Calculated properties

[transition-state theory on r2SCAN+rVV10 (no better than guessing on published processes)] bare Mo(110) versus amorphous Si3N4 with 4.3 NH2 and 4.3 NH per nm², initial uptake of bis(acetylacetonato)dioxomolybdenum after the inhibitor acetic acid (100 Pa; a full layer wherever it stays), precursor at 10 Pa (remark: this method missed its lab check on sticking probabilities; first steps on ideal surfaces, not a film's selectivity; one patch of a glass that a learned potential made; the slab has a lower form; this approach missed its lab check on selectivity; uptake on Si3N4 is rough): log10 of the uptake rate on Mo(110) over that on Si3N4 (150 °C) = 19.1